Simulation summary

TASK gives O vacancy with added N near the amorphous HfO₂/amorphous SiO₂ interface (0.3 angstroms inside the HfO₂ (amorphous) from interface 1) (remark: one site in one model; one charge is only metastable; the glass itself may hold the carrier; the same calculation in HSE06 missed its lab check) an ε(+3/+2) − E_VBM, a-HfO₂ of -0.96 eV.